r2SCAN meta-GGA predicts that magnesium at the Σ7 (111) twist boundary in face-centered cubic copper (Cu-site substitution at the loosest site, GB area per solute 1.16 nm²) (remark: this method missed its lab check) has an impurity segregation energy with respect to the substitutional position in bulk Cu (negative = attractive) of -0.21 eV.
DFT (PBEsol) gives Bi at the coincidence interface of Cu(111) with N-terminated wurtzite AlN(000-1) (one solute atom per 0.72 nm², matched at 13:9 surface cells, rotated by 13.9°, AlN strained by -2.2% and -2.2%) (remark: not checked against measurements; an idealized interface, with no sites tried inside the AlN; the cell's two interfaces act on each other across the thin layer; may depend strongly on the coverage) an E_seg,min (from a bulk Cu substitutional site, negative if bound) of -1.95 eV.